DFT results

ordered PbGe0.25Sn0.75 (space group P2, #3), +1% [001] uniaxial strain | r2SCAN meta-GGA | electronic DOS in a window of about ±0.2 eV centered on the Fermi energy: 0.154 states/eV per atom | E_strained − E_unstrained: 0.314 meV atom⁻¹ | uniaxial normal stress (compression negative): 0.330 GPa
ordered GaP0.25Sb0.75 (space group Pmm2, #25), in the In4PSb3 lattice | SCAN | electronic DOS in a window of about ±0.2 eV centered on the Fermi energy: 0.037 states/eV per atom
Pt3PdGe2Si2 (space group Pm, #6), at a pressure of 4 GPa | DFT (PBEsol) | electronic DOS in a window of about ±0.2 eV centered on the Fermi energy: 0.256 states/eV per atom
Pb2SbAuTe5 (space group P3m1, #156) | DFT (PBE) | electronic DOS in a window of about ±0.2 eV centered on the Fermi energy: 0.637 states/eV per atom
Lu2AuAlSe5 (space group P3m1), at 2 GPa | rev-vdW-DF2 | electronic DOS in a window of about ±0.2 eV centered on the Fermi energy: 0.158 states/eV per atom
ZrWS4 (space group P-6m2, #187), (0001)-plane biaxial strain: +2%, cell clamped out of plane | DFT-LDA (remark: doubtful: the average over energy may be far from the value at the Fermi level itself, and can even change the other way) | electronic DOS in a window of about ±0.2 eV centered on the Fermi energy: 0.218 states/eV per atom
RuNiSi4 (space group P4/mmm, #123) | DFT (PBEsol) | electronic DOS in a window of about ±0.2 eV centered on the Fermi energy: 0.353 states/eV per atom
GaAlAsBi (space group R3m, #160), (11-20)-plane biaxial strain: +1%, cell clamped out of plane | DFT (PBE) | electronic DOS in a window of about ±0.2 eV centered on the Fermi energy: 0.102 states/eV per atom | E_strained − E_unstrained: 1.792 meV atom⁻¹ | mean biaxial stress (tension positive): 1.046 GPa
NbMoCN (space group C2, #5), (001)-plane biaxial strain: -3% | DFT-LDA | electronic DOS in a window of about ±0.2 eV centered on the Fermi energy: 0.173 states/eV per atom
Fe5Co4Ni (space group P4/mmm, #123), (001)-plane biaxial strain: +0.5% | DFT (PBEsol) | electronic DOS in a window of about ±0.2 eV centered on the Fermi energy: 0.938 states/eV per atom | spin polarization near the Fermi level: -70.11 % | largest atomic spin magnetic moment: 2.719 Bohr magnetons | E_strained − E_unstrained: 0.288 meV atom⁻¹ | mean biaxial stress (tension positive): 1.078 GPa
Ni3In3Sn2 (space group Pmm2, #25) | r2SCAN meta-GGA | electronic DOS in a window of about ±0.2 eV centered on the Fermi energy: 0.389 states/eV per atom
Fe6CoPt (space group P4/mmm, #123), (100)-plane biaxial strain: +0.8% | PW91 | electronic DOS in a window of about ±0.2 eV centered on the Fermi energy: 0.634 states/eV per atom | spin polarization near the Fermi level: -37.76 % | largest atomic spin magnetic moment: 2.740 Bohr magnetons